Calculated properties

At the HSEsol+SOC level, Al4NiTi (F222, No. 22) shows a density of states N(E) averaged over approximately E_F ± 0.2 eV of 0.430 states/eV per atom.
At the r2SCAN meta-GGA level, MnCrFe2 (Fm-3m, No. 225) (remark: doubtful) shows an elastic stiffness c12 of 85.57 GPa, an elastic stiffness c44 of 56.93 GPa, a largest local spin magnetic moment μ_spin of 2.976 Bohr magnetons, a Poisson's ratio from the Hill-averaged bulk and shear moduli of 0.342, a v_L (polycrystal) of 4.361 km/s and a v_t (polycrystal) of 2.136 km/s.
At the HSE06 hybrid DFT level, In4NSb3 (R3m, No. 160) shows a density of states N(E) averaged over approximately E_F ± 0.2 eV of 0.127 states/eV per atom.
At the HSEsol level, VLuPO (Pmma, No. 51) (+2% biaxial strain in the (100) plane, other dimensions held) shows a magnetization M of 0.0 μB/atom.